Relaxed structures from a DFT study of interstitial Ni at the threading screw (c-type) dislocation in AlN (P63mc)

They can include metastable forms and reference structures, such as a clean host or a free molecule. Learned potentials proposed many of the starting structures, and made any amorphous part.

The defect in the dipole's cell (Al336N336Ni, charge -1, net moment 1 μB), relaxed in r2SCAN:
673
Lattice="17.0646 -18.8737 2.4891 20.2065 18.8737 -2.4891 0 0 9.9566" pbc="T T T"
N 26.65 11.685 -1.408
N 17.392 11.663 -1.333
N 15.874 14.315 -1.337
N 20.471 11.687 -1.198
N 23.562 11.692 -1.227
N 18.924 14.401 -1.071
Al 14.236 9.892 -1.044
N 22.019 14.401 -1.025
Al 26.673 9.881 -0.869
Al 15.804 7.224 -0.84
Al 25.116 7.191 -0.758
Al 17.36 9.879 -0.774
Al 15.809 12.54 -0.834
Al 18.906 7.186 -0.662
Al 20.46 9.883 -0.656
Al 23.565 9.886 -0.69
Al 25.125 12.577 -0.663
N 20.457 17.103 -0.745
Al 17.349 4.504 -0.577
Al 23.573 4.484 -0.556
Al 22.013 7.184 -0.636
Al 18.908 12.58 -0.612
Al 22.015 12.581 -0.56
Al 20.456 4.492 -0.493
Al 17.341 15.261 -0.47
Al 20.459 15.272 -0.352
N 34.354 1.808 -0.16
N 4.912 4.506 -0.096
Al 26.515 -0.938 0.148
Al 1.799 0.882 0.13
Al 4.899 0.884 0.111
N 7.979 4.616 0.096
Al 14.111 -0.919 0.187
Al 35.953 0.876 0.206
N 9.335 2.078 0.176
Al 7.942 0.93 0.259
N 31.131 1.77 0.301
N 32.839 4.507 0.278
Al 32.8 0.831 0.408
N 9.597 7.208 0.386
Al 15.765 -3.578 0.483
Al 6.454 3.598 0.489
N 11.156 9.892 0.513
N 11.068 -4.5 0.606
Al 29.629 -1.517 0.618
N 11.159 4.507 0.578
Al 11.065 1.506 0.67
N 29.722 4.516 0.698
N 12.711 7.207 0.741
Al 28.068 -3.836 0.82
Al 12.665 -3.524 0.824
Al 7.979 6.353 0.8
Al 9.449 3.777 0.881
N 28.191 7.197 0.882
N 14.264 9.901 0.858
N 12.873 1.966 1.028
Al 31.314 3.558 0.992
N 26.638 9.879 1.031
N 7.985 -4.484 1.068
N 31.408 -1.938 1.068
N 28.151 1.809 1.118
N 26.608 4.509 1.096
N 14.282 4.557 1.08
N 15.82 7.211 1.06
N 25.082 7.193 1.139
N 17.375 9.888 1.124
N 15.839 12.578 1.06
Al 11.135 -6.283 1.188
Al 29.742 -6.303 1.235
N 9.567 -1.734 1.237
Al 11.12 6.311 1.152
N 18.907 7.177 1.238
N 20.46 9.889 1.245
N 23.548 9.895 1.211
N 25.1 12.596 1.239
Al 9.576 -8.989 1.331
N 17.346 4.473 1.323
N 23.539 4.475 1.346
Al 29.781 6.29 1.299
N 21.998 7.181 1.265
Al 12.677 9.007 1.294
N 18.925 12.599 1.287
N 22.011 12.599 1.34
N 4.911 -4.476 1.364
N 20.443 4.47 1.408
Al 14.232 11.702 1.445
N 17.39 15.311 1.424
Al 9.57 -3.616 1.523
N 6.436 -1.774 1.545
N 25.078 1.776 1.505
Al 28.199 3.633 1.526
Al 12.705 3.688 1.547
Al 28.225 8.982 1.474
N 20.474 15.3 1.545
Al 8.021 -6.3 1.562
Al 31.34 -3.673 1.555
N 15.767 1.75 1.56
N 18.876 1.768 1.641
N 21.983 1.769 1.634
Al 14.238 6.35 1.558
Al 26.661 6.303 1.628
Al 15.791 9.011 1.605
N 3.358 -1.771 1.697
N 34.373 -1.756 1.725
Al 25.109 8.982 1.717
Al 17.356 11.679 1.746
Al 26.659 11.65 1.675
Al 15.789 14.373 1.74
Al 29.621 0.962 1.755
Al 17.337 6.298 1.795
Al 23.558 6.287 1.84
Al 18.902 8.983 1.791
Al 22.008 8.983 1.829
Al 6.475 -3.609 1.932
N 20.397 -0.925 1.939
N 23.465 -0.934 1.936
Al 15.773 3.61 1.896
Al 25.11 3.601 1.913
Al 20.45 6.287 1.893
Al 20.458 11.68 1.879
Al 23.563 11.68 1.852
N 17.289 -0.929 1.968
N 26.416 -0.924 1.993
N 1.796 0.924 2.03
N 4.903 0.931 2.017
Al 18.885 3.6 2.049
Al 18.904 14.376 2.008
Al 3.365 -3.602 2.1
N 14.088 -0.974 2.106
N 7.95 0.945 2.125
Al 26.61 0.898 2.131
N 35.942 0.926 2.1
Al 21.999 3.596 2.053
Al 22.016 14.373 2.053
N 18.861 -3.613 2.234
N 21.969 -3.62 2.231
Al 7.883 -0.881 2.239
N 29.301 -0.789 2.238
Al 10.667 -0.702 2.213
Al 14.136 0.95 2.173
N 25.078 -3.632 2.349
Al 17.315 0.912 2.313
Al 20.431 0.909 2.329
Al 23.541 0.905 2.287
N 32.752 0.928 2.312
Al 20.474 17.068 2.324
N 18.865 -14.379 2.361
N 20.421 -6.301 2.416
N 15.747 -3.617 2.378
Al 1.801 -0.912 2.415
Al 4.897 -0.91 2.359
Al 35.942 -0.92 2.442
N 10.98 1.015 2.439
N 6.473 3.623 2.395
N 15.743 -14.379 2.478
N 17.313 -11.691 2.536
N 20.422 -11.683 2.491
N 18.869 -8.993 2.519
N 21.975 -8.984 2.538
N 17.314 -6.301 2.484
N 23.534 -6.313 2.493
Al 32.704 -1.006 2.46
N 23.519 -11.649 2.598
N 15.766 -9.002 2.643
Al 18.854 -1.782 2.636
Al 21.942 -1.786 2.629
N 14.203 -11.678 2.725
N 25.095 -9.001 2.708
N 14.208 -6.337 2.693
N 26.637 -6.338 2.737
N 12.636 -3.678 2.729
N 28.162 -3.724 2.665
Al 27.906 -1.872 2.719
Al 15.734 -1.766 2.713
Al 24.974 -1.79 2.708
Al 3.349 1.78 2.703
N 9.553 3.704 2.74
N 8.024 6.331 2.7
Al 6.434 1.788 2.788
Al 17.315 -15.3 2.921
Al 20.419 -15.297 2.878
N 12.647 -8.989 2.902
Al 20.418 -4.482 2.882
Al 23.518 -4.492 2.942
Al 34.378 1.74 2.888
N 31.3 3.685 2.881
N 11.087 -11.674 3.025
Al 17.322 -4.48 2.952
Al 4.905 4.486 2.979
Al 14.21 -15.31 3.119
Al 18.874 -12.601 3.052
Al 21.968 -12.587 3.084
Al 20.424 -9.89 3.105
Al 18.877 -7.187 3.06
Al 21.97 -7.181 3.072
N 11.088 -6.301 3.088
N 29.78 -6.277 3.134
Al 9.492 1.86 3.051
N 11.16 6.286 3.053
Al 15.773 -12.602 3.17
Al 17.331 -9.902 3.155
Al 23.512 -9.871 3.208
N 9.54 -8.987 3.23
Al 15.789 -7.206 3.196
Al 25.065 -7.2 3.239
Al 14.241 -4.537 3.173
Al 26.601 -4.525 3.203
Al 7.976 4.53 3.227
N 29.743 6.307 3.2
N 12.713 8.982 3.194
Al 14.231 -9.893 3.345
Al 12.723 -1.955 3.312
Al 32.898 4.528 3.33
N 14.272 11.69 3.343
Al 12.675 -12.588 3.424
N 9.429 -3.721 3.391
N 31.377 -3.63 3.418
N 12.671 3.532 3.444
N 28.113 3.704 3.418
N 28.197 8.991 3.374
Al 26.635 -9.871 3.45
Al 12.682 -7.201 3.487
Al 28.192 -7.177 3.541
N 7.963 -6.328 3.463
Al 31.396 1.944 3.462
N 14.252 6.278 3.452
N 26.62 6.322 3.529
Al 9.567 7.203 3.457
N 15.813 8.982 3.503
Al 11.127 -9.894 3.642
N 29.672 1.27 3.62
N 25.09 8.991 3.617
Al 11.129 9.907 3.591
N 17.388 11.67 3.641
N 26.643 11.67 3.576
N 15.884 14.367 3.635
Al 11.104 -4.514 3.673
Al 29.746 -4.455 3.687
Al 11.076 4.508 3.676
N 17.351 6.27 3.694
N 23.542 6.274 3.742
N 18.916 8.97 3.69
N 22.007 8.979 3.73
Al 9.571 -7.209 3.848
N 6.438 -3.574 3.842
N 10.964 -1.362 3.804
N 15.787 3.566 3.787
N 25.08 3.574 3.822
Al 29.766 4.512 3.775
N 20.451 6.269 3.793
Al 12.666 7.203 3.83
N 20.472 11.685 3.78
N 23.561 11.695 3.752
N 18.887 3.573 3.948
Al 14.229 9.902 3.933
N 18.943 14.39 3.909
N 3.353 -3.573 3.999
N 26.59 0.868 4.004
N 21.987 3.57 3.953
Al 28.221 7.199 3.955
N 22.03 14.399 3.954
N 7.908 -0.863 4.084
N 14.126 0.869 4.087
Al 14.201 4.495 4.134
Al 15.78 7.198 4.136
Al 26.667 9.874 4.114
Al 15.81 12.569 4.125
Al 7.974 -4.594 4.185
Al 9.29 -2.053 4.213
Al 29.648 -0.644 4.178
N 17.308 0.878 4.206
N 20.426 0.879 4.229
N 23.527 0.873 4.19
Al 12.462 1.772 4.242
Al 28.039 1.998 4.167
Al 26.631 4.562 4.202
Al 25.1 7.207 4.222
Al 17.35 9.878 4.2
N 20.516 17.104 4.227
N 1.818 -0.876 4.311
N 4.892 -0.875 4.257
N 36.011 -0.864 4.329
Al 18.893 7.184 4.314
Al 22.002 7.187 4.344
Al 20.455 9.881 4.322
Al 23.56 9.89 4.29
Al 25.125 12.58 4.316
Al 4.911 -4.505 4.442
N 32.959 -0.752 4.367
Al 17.318 4.495 4.398
Al 23.552 4.493 4.426
Al 18.91 12.574 4.367
Al 22.016 12.581 4.419
N 18.882 -1.813 4.534
N 21.982 -1.815 4.53
Al 20.441 4.492 4.485
Al 17.381 15.271 4.503
Ni 31.58 -2.06 4.594
N 15.801 -1.823 4.607
N 25.087 -1.816 4.608
N 28.192 -1.822 4.604
N 3.379 1.81 4.603
Al 15.71 1.806 4.581
Al 25.102 1.798 4.609
Al 20.477 15.272 4.621
Al 6.44 -1.808 4.683
N 6.517 1.81 4.689
Al 18.867 1.807 4.71
Al 21.99 1.803 4.711
N 17.311 -15.268 4.82
N 20.425 -15.264 4.779
N 20.432 -4.503 4.782
N 23.552 -4.509 4.844
Al 3.361 -1.809 4.781
Al 34.441 -1.789 4.77
N 34.433 1.842 4.787
N 17.326 -4.509 4.851
N 9.696 1.86 4.908
N 4.936 4.497 4.882
N 14.191 -15.274 5.011
N 18.875 -12.583 4.952
N 21.985 -12.571 4.985
N 20.433 -9.887 5.006
N 18.879 -7.199 4.961
N 21.99 -7.191 4.973
Al 17.344 -0.88 5.041
Al 20.434 -0.883 5.02
Al 23.533 -0.879 5.034
N 15.76 -12.583 5.069
N 17.327 -9.901 5.055
N 23.542 -9.874 5.107
N 15.786 -7.23 5.094
N 25.109 -7.197 5.136
N 14.266 -4.616 5.069
N 26.689 -4.497 5.094
N 12.915 -2.076 5.144
Al 26.68 -0.901 5.051
Al 1.819 0.884 5.107
Al 4.935 0.882 5.099
N 8.055 4.517 5.117
Al 17.301 -17.101 5.233
N 14.212 -9.882 5.244
Al 14.306 -0.924 5.215
Al 8.128 0.925 5.189
Al 35.985 0.884 5.18
N 32.892 4.593 5.23
N 12.657 -12.545 5.317
N 26.671 -9.881 5.349
Al 18.886 -3.579 5.313
Al 21.987 -3.583 5.306
N 31.471 2.043 5.301
Al 18.87 -14.4 5.438
N 12.652 -7.206 5.389
N 28.242 -7.188 5.437
Al 15.791 -3.594 5.444
Al 25.091 -3.582 5.433
Al 32.921 0.919 5.413
N 9.609 7.195 5.354
N 11.096 -9.886 5.542
Al 20.432 -6.279 5.495
Al 6.477 3.582 5.483
N 11.156 9.879 5.49
Al 15.767 -14.406 5.553
Al 17.331 -11.702 5.614
Al 20.424 -11.69 5.569
Al 18.882 -8.989 5.596
Al 21.975 -8.976 5.619
Al 17.339 -6.287 5.558
Al 23.535 -6.28 5.577
N 11.092 -4.504 5.571
N 29.827 -4.445 5.598
N 11.178 4.505 5.569
Al 23.513 -11.667 5.686
Al 15.796 -9.005 5.723
N 9.543 -7.2 5.749
Al 28.208 -3.482 5.745
Al 11.19 -1.494 5.65
N 29.74 4.521 5.683
N 12.707 7.193 5.727
Al 14.238 -11.679 5.8
Al 25.083 -8.98 5.786
Al 14.27 -6.348 5.787
Al 26.647 -6.278 5.803
Al 9.58 3.535 5.801
Al 8.018 6.298 5.771
N 14.265 9.882 5.833
Al 12.802 -3.77 5.858
Al 29.797 1.354 5.898
N 28.189 7.212 5.856
Al 12.682 -8.996 5.98
N 9.382 -1.96 6.024
N 28.027 1.951 6.002
Al 31.415 3.722 6.027
N 14.269 4.489 6.017
N 15.814 7.188 6.032
N 26.648 9.902 6.013
N 15.863 12.522 6.022
Al 11.129 -11.68 6.108
N 7.975 -4.551 6.089
N 26.61 4.547 6.103
Al 11.117 6.291 6.142
N 25.082 7.209 6.122
N 17.38 9.865 6.098
Al 11.134 -6.302 6.154
Al 29.747 -6.24 6.201
N 12.684 1.744 6.184
N 18.91 7.171 6.215
N 22.002 7.179 6.245
N 20.464 9.886 6.224
N 23.551 9.902 6.19
N 25.112 12.608 6.215
Al 9.578 -8.994 6.307
N 4.914 -4.471 6.342
N 17.347 4.475 6.301
N 23.547 4.467 6.326
Al 29.78 6.309 6.27
Al 12.678 8.993 6.271
N 18.931 12.589 6.269
N 22.018 12.601 6.319
N 20.45 4.468 6.386
Al 14.242 11.677 6.414
N 17.398 15.293 6.406
Al 9.55 -3.678 6.546
N 25.115 1.736 6.513
N 15.815 1.777 6.485
Al 12.682 3.625 6.474
Al 14.233 6.305 6.511
Al 28.23 8.996 6.453
N 20.483 15.299 6.52
Al 8.017 -6.341 6.565
Al 31.401 -3.578 6.6
N 6.491 -1.745 6.579
N 31.636 -1.734 6.634
N 18.895 1.77 6.612
N 22.002 1.762 6.614
Al 28.194 3.672 6.567
Al 26.659 6.33 6.621
Al 15.791 8.991 6.577
N 3.39 -1.767 6.682
N 34.57 -1.77 6.662
Al 25.114 8.998 6.698
Al 17.372 11.647 6.724
Al 26.682 11.685 6.654
Al 15.861 14.268 6.736
Al 17.339 6.296 6.773
Al 23.563 6.286 6.819
Al 18.908 8.973 6.769
Al 22.013 8.983 6.808
Al 23.573 11.687 6.83
Al 6.484 -3.604 6.911
N 17.341 -0.928 6.946
N 20.439 -0.926 6.919
N 23.555 -0.937 6.926
Al 15.78 3.613 6.873
Al 25.124 3.588 6.89
Al 20.454 6.285 6.872
Al 20.466 11.677 6.858
N 26.769 -1.019 6.985
N 1.826 0.926 7.009
N 4.948 0.933 6.995
Al 18.892 3.6 7.024
Al 22.007 3.592 7.033
Al 18.92 14.37 6.985
Al 22.027 14.376 7.031
N 17.326 -17.06 7.133
Al 3.375 -3.6 7.082
N 14.303 -0.936 7.078
Al 30.278 -0.611 7.137
Al 26.731 0.895 7.109
N 35.986 0.933 7.089
N 8.155 0.979 7.11
N 18.88 -3.613 7.213
N 21.99 -3.621 7.205
Al 8.122 -0.944 7.181
Al 11.567 0.735 7.167
Al 14.36 0.892 7.184
N 18.88 -14.377 7.339
N 15.773 -3.619 7.35
N 25.104 -3.64 7.325
Al 4.944 -0.908 7.342
Al 17.353 0.913 7.286
Al 20.45 0.908 7.308
Al 23.567 0.902 7.279
N 32.899 0.983 7.291
Al 20.488 17.06 7.315
N 20.431 -6.302 7.395
N 11.283 -0.982 7.402
Al 1.842 -0.909 7.396
Al 33.106 -0.864 7.38
Al 36.047 -0.913 7.433
N 6.494 3.619 7.379
N 15.767 -14.363 7.452
N 17.324 -11.685 7.514
N 20.434 -11.686 7.47
N 18.877 -8.993 7.497
N 21.985 -8.992 7.517
N 17.325 -6.303 7.459
N 23.544 -6.31 7.476
N 23.544 -11.679 7.582
N 15.774 -8.992 7.623
Al 18.89 -1.782 7.617
Al 21.993 -1.788 7.604
Al 25.122 -1.788 7.642
N 14.222 -11.649 7.7
N 25.101 -9.007 7.682
N 14.225 -6.322 7.687
N 26.657 -6.345 7.69
N 12.696 -3.691 7.716
N 28.225 -3.677 7.666
Al 15.811 -1.783 7.734
Al 3.378 1.782 7.678
Al 6.506 1.77 7.723
N 9.608 3.684 7.706
N 8.036 6.337 7.663
N 29.786 1.133 7.789
Al 17.329 -15.296 7.897
Al 20.435 -15.297 7.855
N 12.651 -8.978 7.88
Al 17.338 -4.484 7.927
Al 20.434 -4.482 7.86
Al 23.535 -4.485 7.926
Al 34.437 1.796 7.893
N 31.34 3.682 7.917
Al 18.882 -12.599 8.03
N 11.095 -11.657 8.01
Al 18.884 -7.188 8.038
Al 12.756 -1.844 8.013
Al 4.917 4.478 7.961
N 11.164 6.303 8.044
Al 14.233 -15.281 8.079
Al 15.783 -12.59 8.146
Al 21.98 -12.596 8.065
Al 17.337 -9.897 8.134
Al 20.43 -9.893 8.083
Al 21.979 -7.184 8.05
N 11.093 -6.273 8.055
N 29.782 -6.314 8.1
Al 26.628 -4.533 8.13
Al 23.525 -9.888 8.182
N 9.543 -8.967 8.209
Al 15.8 -7.2 8.183
Al 25.078 -7.202 8.205
Al 14.271 -4.519 8.2
Al 28.178 -1.951 8.249
Al 8.003 4.54 8.156
N 29.743 6.299 8.169
N 12.716 8.985 8.171
Al 14.24 -9.875 8.326
Al 31.339 1.853 8.318
Al 9.517 1.963 8.298
N 12.823 3.728 8.345
Al 32.923 4.523 8.344
N 14.276 11.669 8.318
Al 12.703 -12.541 8.407
Al 26.636 -9.886 8.425
N 9.581 -3.517 8.444
N 14.293 6.331 8.413
Al 9.567 7.2 8.44
N 28.199 8.987 8.352
Al 12.685 -7.189 8.46
Al 28.19 -7.193 8.516
N 8.003 -6.269 8.46
N 31.453 -3.782 8.466
N 28.192 3.579 8.458
N 26.643 6.289 8.517
N 15.827 8.993 8.479
Al 11.129 -9.878 8.623
Al 11.146 4.517 8.634
N 25.099 8.985 8.596
Al 11.124 9.886 8.571
Al 11.177 -4.493 8.669
Al 29.78 -4.528 8.663
N 29.879 -1.352 8.744
N 17.365 6.277 8.676
N 23.552 6.267 8.718
N 18.924 8.969 8.67
N 22.011 8.977 8.708
Al 9.588 -7.187 8.839
N 6.467 -3.559 8.802
N 11.281 1.381 8.771
N 15.818 3.578 8.783
N 25.099 3.555 8.785
Al 29.793 4.509 8.763
N 20.46 6.268 8.772
Al 12.683 7.211 8.797
N 18.907 3.572 8.924
N 22.002 3.567 8.931
Al 28.228 7.192 8.94
N 3.37 -3.571 8.98
N 26.708 0.82 9.015
N 14.339 0.873 9.032
Al 8.055 -4.485 9.143
N 8.128 -0.862 9.097
Al 28.394 1.76 9.113
Al 14.282 4.599 9.132
Al 31.571 -2.027 9.154
N 4.946 -0.874 9.234
N 33.009 -0.846 9.229
N 17.362 0.878 9.186
N 20.449 0.878 9.207
N 23.559 0.869 9.174
Al 12.958 2.061 9.172
Al 26.675 4.495 9.165
Al 9.792 -1.764 9.259
N 1.832 -0.879 9.295
N 36.015 -0.882 9.334
Al 4.939 -4.492 9.418
N 25.021 -1.853 9.528
N 18.851 -1.812 9.516
N 21.952 -1.822 9.499
Al 6.545 -1.801 9.598
N 15.719 -1.808 9.635
N 3.351 1.811 9.577
N 6.441 1.826 9.619
Al 15.814 1.812 9.62
Al 25.168 1.788 9.559
Al 18.901 1.808 9.696
Al 22.014 1.801 9.69
N 17.326 -15.26 9.798
N 20.439 -15.262 9.755
N 17.299 -4.5 9.83
N 20.415 -4.504 9.76
N 23.523 -4.52 9.826
Al 3.393 -1.807 9.754
Al 34.452 -1.817 9.783
N 18.877 -12.578 9.931
N 18.867 -7.194 9.94
N 21.975 -7.197 9.949
N 12.537 -1.853 9.871
N 14.219 -15.243 9.984
N 15.766 -12.57 10.047
N 21.987 -12.579 9.965
N 17.32 -9.889 10.034
N 20.427 -9.888 9.984
N 26.579 -4.652 10.024
Al 17.304 -0.878 10.03
Al 20.413 -0.886 9.996
Al 23.5 -0.894 9.99
N 23.531 -9.887 10.08
N 15.76 -7.199 10.08
N 25.075 -7.243 10.105
N 14.184 -4.514 10.091
N 27.897 -2.129 10.09
Al 17.332 -17.09 10.212
N 14.207 -9.875 10.225
N 12.663 -12.549 10.307
N 26.664 -9.891 10.328
Al 18.868 -3.578 10.291
Al 21.969 -3.584 10.286
Al 18.882 -14.396 10.416
N 12.637 -7.195 10.358
N 28.221 -7.217 10.423
Al 25.071 -3.607 10.398
Al 15.785 -14.388 10.531
Al 20.426 -11.691 10.547
N 11.094 -9.883 10.521
Al 17.327 -6.279 10.541
Al 20.422 -6.279 10.472
Al 23.521 -6.293 10.548
N 29.775 -4.545 10.55
Al 17.333 -11.692 10.592
Al 18.878 -8.985 10.575
Al 21.97 -8.981 10.594
Al 23.515 -11.675 10.655
Al 15.786 -8.987 10.703
N 9.545 -7.191 10.736
Al 14.241 -11.673 10.784
Al 25.067 -9.006 10.764
Al 26.594 -6.362 10.793
Al 14.228 -6.293 10.759
Al 12.679 -8.984 10.959
Al 11.128 -11.68 11.083
N 17.299 -17.065 12.114
